First-principles data

ZnMg$_{3}$SeTe$_{3}$ (Cm) was studied in r2SCAN, where its min. optical phonon freq. at Γ (imag. as negative) equals 42.85 cm⁻¹, its ε$_{∞}$ (isotropic average) equals 5.413 and its long-wavelength index of refraction (isotropic average) equals 2.326.
Within HSE06, LaCo2Ge2 (I4/mmm) is found to have a min. optical phonon freq. at Γ (imag. as negative) of 135.1 cm⁻¹.
GaAlSe$_{5}$ (I$\bar{4}$) was studied in LDA, where its mean atomic volume equals 23.3 A^3/atom.
Within mBEEF, Ag$_{2}$CaTe$_{2}$ (P$\bar{3}$m1) is found to have a formation energy of -0.81 eV atom⁻¹.
Within PBEsol, PdMgBa$_{2}$ (R3m) (remark: without LO-TO splitting) is found to have a highest optical phonon frequency at Γ of 248 cm⁻¹.
AlZnNO (Pca2$_{1}$) was studied in PBEsol+D3 (remark: doubtful: it includes the strain energy of another functional's geometry), where its formation energy equals -1.67 eV atom⁻¹.
Ga$_{2}$InY$_{3}$La$_{3}$Ge$_{3}$ (C2) was studied in LDA, where its mean atomic volume equals 24.7 A^3/atom.
Within rVV10, Mg4TaPN6 (Cm) (remark: doubtful: it includes the strain energy of another functional's geometry) is found to have a formation energy of -1.09 eV atom⁻¹.
ZnPt$_{3}$Ag$_{2}$ (P4/mmm) was studied in LAK, where its near-Fermi-level density of states (DOS, window half-width ≈ 0.2 eV) equals 0.339 states/eV per atom.
TiSiC$_{2}$ (P$\bar{4}$m2) (-1% [001] uniaxial strain) was studied in HSE12s, where its calculated VBM–CBM gap equals 1.07 eV.
Within HSE06, Al$_{2}$NP (R3m) is found to have a conduction-band effective mass of 0.22 m₀.
Within r2SCAN+D3(BJ), Hf$_{2}$S$_{4}$Br$_{3}$Cl (P1) is found to have a min. optical phonon freq. at Γ (imag. as negative) of 71.19 cm⁻¹.
Within PBEsol, GaAl$_{2}$Lu$_{2}$N$_{5}$ (R$\bar{3}$m) (-1.2% [1$\bar{1}$00] uniaxial strain) (remark: without LO-TO splitting) is found to have a highest optical phonon frequency at Γ of 711 cm⁻¹.
BiRbKCsF$_{6}$ (R3) was studied in SevenNet-l3i5 (machine-learned potential) (remark: doubtful: the cell and its end members may not have kept one structure), where its mixing energy relative to CsRb$_{2}$BiF$_{6}$ and CsK$_{2}$BiF$_{6}$ in the R3 structure equals -6.521 meV atom⁻¹.
Sn$_{2}$CGe (P6$_{3}$mc) was studied in HSE06, where its mean atomic volume equals 21.8 A^3/atom.
Within PBEsol, zinc-blende GaSb (F-43m) is found to have a mean atomic volume of 28.5 A^3/atom.